kesterite Cu2ZnSnSe4 (space group I-4)
functional: r2SCAN+rVV10
formation energy: -0.46 eV per atom
experiment: formation enthalpy = -391.91 kJ/mol, or -0.50773 eV/atom (298 K, calorimetry from elements)

RaTaSe$_{3}$(11$\bar{2}$0) (space group P6$_{3}$/mmc)
functional: r2SCAN+rVV10
work function: 3.84 eV

BaRh$_{2}$Si$_{2}$ (space group P2$_{1}$/c)
functional: r²SCAN
net magnetic moment: 0.00 μB per atom

PrGeBi(151) (space group Cmcm)
functional: r2SCAN+rVV10
work function: 4.12 eV

TlPb3Se4 (space group Cmmm), (201) surface
functional: r2SCAN+rVV10
surface energy: 0.36 J/m²

Y3Si3O10F (space group P21/c), (10-2) surface
functional: r²SCAN
adsorption energy of H2O on a metal or metalloid ion: -1.30 eV
adsorption energy of NH3 on a metal or metalloid ion: -1.23 eV
adsorption energy of H2O on a metal or metalloid ion less that of NH3: -0.06 eV

Zn4Se3S (space group P-43m)
functional: G₀W₀@r2SCAN, before the exciton
theoretical band gap by G0W0, before the exciton: 2.89 eV

La3BiO6 (space group I213)
functional: r²SCAN
volume: 18.2 Å³ per atom

CaSn$_{3}$O$_{4}$ (space group P$\bar{6}$2c)
functional: DD-r2SCANH with spin-orbit coupling
theoretical band gap: 2.48 eV

Bi$_{4}$O$_{4}$Se$_{3}$(010) (space group Amm2)
functional: HSE06, as a correction to r2SCAN+rVV10
remark: a learned potential puts a cut that couldn't be used 0.09 J/m² lower
ionisation energy by HSE06 at the most stable face: 4.40 eV
electron affinity by HSE06: 3.13 eV

La$_{2}$Ti$_{3}$O$_{9}$ (space group C2/m)
functional: r2SCAN+rVV10
formation energy: -3.60 eV per atom

La2NI2 (space group R-3m)
functional: r2SCAN+rVV10
formation energy: -1.62 eV per atom